First-principles data

1. Rb₂TiBr₄I₂ (001) surface (space group C2/m), d_slab = 12.4 Å: DFT (PBEsol) surface energy 0.06 J m-2
2. Ti₂PdSi₂ (100) surface (space group P4/mbm), d_slab = 9.3 Å: MACE-MPA-0 (machine-learned potential) surface energy 2.00 J m-2